According to HSE12s, Cs₂HgF₅ (P4/mmm) has an average DOS within approximately ±0.4 eV of the Fermi level of 0.361 states/eV per atom. According to r2SCAN, a niobium dopant on a hafnium site in NaLaHf₂O₆ (Imm2) (1-in-8 replacement) has a cell parameter a of 5.769 angstrom, a lattice parameter b of 8.005 angstrom, a c-axis length of 5.717 angstrom, an avg. dopant–NN distance (6 neighbors) of 2.049 angstrom and an atomic volume change ΔΩ/Ω0 of -0.522 %. According to DD-RSH-CAM, stannite Cu₂ZnSiTe₄ (I4̄2m) has a computed largest gap near EF of 1.119 eV and a computed energy gap between occupied and unoccupied states of 1.119 eV. Experiment gives it a band gap of 1.47 eV (tetragonal). At the HSE06 level, rock-salt lead(II) selenide shows a cell parameter a of 6.176 angstrom. Experimentally, it has a = 6.127 Å (NaCl type, 300 K). At the r2SCAN level, La₅YSb₆ (C2/m) shows an average DOS within approximately ±0.4 eV of the Fermi level of 0.126 states/eV per atom. According to HSE06, Mg₈Ag₈Zn₁₅Ga (I4̄m2) has an average DOS within approximately ±0.4 eV of the Fermi level of 0.232 states/eV per atom. At the PET-OMAD-S (machine-learned potential) level, InAl₂GaP₂Sb₂ (P1) shows a bulk modulus B of 61 GPa. At the PET-OMAD-S (machine-learned potential) level, Zr₄IrGa (I422) shows a Hill shear modulus of 23.08 GPa, a VRH-averaged elastic modulus E of 64.99 GPa, an elastic stiffness coefficient c11 of 153.3 GPa, an elastic stiffness coefficient c12 of 123.2 GPa, an elastic stiffness coefficient c13 of 93.59 GPa and an elastic stiffness coefficient c33 of 139.1 GPa. At the PBEsol level, the (101̄0) InGa₃Al₂N₆ surface (P31m) (14.5-Å-thick slab) shows an E_vac − E_CBM of 4.13 eV. According to r2SCAN, an oxygen dopant on a nitrogen site (site 1 of 2) in Ta₃CN₂ (P6̄m2) (1-in-16 replacement) has a substitution energy of -1.65 eV. At the HISS level, the (101) BaMn₂Ge₂ surface (I4/mmm) (7.7-Å-thick slab) shows an average DOS within approximately ±0.2 eV of the Fermi level of 0.353 states/eV per atom, a spin polarization near the Fermi level of 27.02 % and a maximum local spin moment of 3.784 μB. At the r2SCAN level, the (100) AgSn₅ surface (Cmmm) (10.0-Å-thick slab) (remark: doubtful) shows an average DOS within approximately ±0.2 eV of the Fermi level of 0.360 states/eV per atom. According to r2SCAN, Sr₂Cu₂O₃ (C2/m) has an atomic volume of 18.3 Å3/atom. At the PBEsol level, a neutral vacancy on the vanadium sublattice in VGe₂ (vanadium digermanide) (I4/mmm) (27-site supercell) shows an average DOS within approximately ±0.4 eV of the Fermi level of 0.619 states/eV per atom. At the r2SCAN level, the (11-20) surface of HfTaCN (P3m1) (7.7 Å film) shows an average nearest-neighbour interatomic distance of 2.128 angstrom, a separation of the film's two opposite outermost atomic planes of 6.324 angstrom and a closest atom–atom distance of 2.039 angstrom. At the optPBE-vdW level, Sb substituting for Ti in MgTiF6 (R-3) (1 in 4) shows a total spin moment ms of the cell of 0.999 μB and a maximum local spin moment of 0.332 μB. At the LDA level, VCoNi₂Si₅ (Imm2) shows an average DOS within approximately ±0.2 eV of the Fermi level of 0.367 states/eV per atom. According to MS-PBEl, Hf3InN2 (P63/mmc) has an average DOS within approximately ±0.4 eV of the Fermi level of 0.430 states/eV per atom. At the SevenNet-0 (machine-learned potential) level, a neutral Zn vacancy in ZnTiO3 (P-1) (30-atom cell, from the pure elements) shows a formation energy E_f of 4.77 eV. At the r2SCAN level, the (110) surface of Ca8RhAg2 (C2/m) (10.0 Å film) shows a surface energy per unit area of 0.50 J m-2. According to r2SCAN, KNaPdS₂ (Cmc2₁) has a cell parameter a of 3.610 angstrom, a lattice parameter b of 11.09 angstrom, a c-axis length of 11.15 angstrom, a volumetric mass density of 3.460 g/cm3, an average nearest-neighbour interatomic distance of 2.627 angstrom and an average nearest-neighbor distance around Pd (CN = 4) of 2.377 angstrom. At the optB88-vdW level, the (110) Ag₂In₃ surface (C2/m) (9.0-Å-thick slab) (remark: doubtful) shows an average DOS within approximately ±0.2 eV of the Fermi level of 0.387 states/eV per atom. According to HISS, a thin (100)-oriented layer of Cu₅Zn₂Al (approximately 7 Å in thickness, {110}-oriented in the parent tetragonal frame, tin in place of the outermost aluminum) has a work function of 4.46 eV. According to SevenNet-0 (machine-learned potential), a magnesium dopant on a sodium site (next to 8 Na) in ordered Na₀.₆₂₅Li₀.₃₇₅ (Im3̄m) (1-in-20 replacement) has a substitution energy of 0.21 eV. According to PBEsol, an arsenic dopant on a niobium site in D022 niobium trialuminide (20% As doping) has an average DOS within approximately ±0.4 eV of the Fermi level of 0.266 states/eV per atom. At the PBEsol+DMFT level, Ti₄Ir₂Co (R3̄m) shows a maximum PM-phase persistent d-shell moment of 0.489 μB and a maximum short-time (τ = 0) d-shell moment of 1.609 μB. According to HSE06, a vanadium dopant on a zinc site in gahnite (zinc aluminate) (1-in-8 replacement) has a computed largest gap near EF of 3.147 eV, a total spin moment ms of the cell of 3 μB and a maximum local spin moment of 2.602 μB. At the r2SCAN+D4 level, a neutral hydrogen interstitial in Mg₃Au₂Zn₂ (Cmmm) (28-site supercell) (remark: doubtful) shows an average DOS within approximately ±0.4 eV of the Fermi level of 0.239 states/eV per atom. At the HSE06 level, La₃GeN (P4/mbm) shows an average DOS within approximately ±0.2 eV of the Fermi level of 0.680 states/eV per atom. At the PBEsol level, the (100) W₂B₃ surface (Imm2) (12.1-Å-thick slab) shows an average DOS within approximately ±0.2 eV of the Fermi level of 0.257 states/eV per atom. At the LDA level, a lead dopant on a gallium site in ZrNi₄Ga (F4̄3m) (1-in-4 replacement) shows an average DOS within approximately ±0.4 eV of the Fermi level of 0.864 states/eV per atom. According to r2SCAN, the (100) CoPd₃ surface (I4/mmm) (5.7-Å-thick slab) has an average DOS within approximately ±0.2 eV of the Fermi level of 0.967 states/eV per atom, a spin polarization near the Fermi level of -57.14 % and a maximum local spin moment of 2.359 μB.